[ωB97X-D3(BJ)] the transition state of the gas-phase ligand exchange Ir(acac)(CO)2 + GeH4 → IrH(CO)2 + GeH3OC(CH3)(CHC(CH3)(O)), singlet path; acac: acetylacetonate: r_Ge–O (forming bond) = 2.10 Å, Ge–O Mayer bond order (forming bond) = 0.52
[B3LYP-D4/C-PCM] second transition state in the aqueous cleavage of the Ge-O bond of Ge(OH)3-OSiH3 (a cluster model of SiGe's oxide) by F⁻, no further explicit waters, etchant at 1 mol/L, associative path; at this point: Ge-O breaks: Ge–O distance to the leaving group = 2.772 Å, imaginary frequency magnitude = 78 cm^-1
[B3LYP-D4/C-PCM] second transition state in the aqueous cleavage of the Ge-O bond of Ge(GeH3)3-OH (a cluster model of germanium) by water, 3 further explicit waters, in pure water, associative path; at this point: Ge-O breaks and 2 H transfers: Ge–O distance to the leaving group = 2.373 Å, imaginary frequency magnitude = 316 cm^-1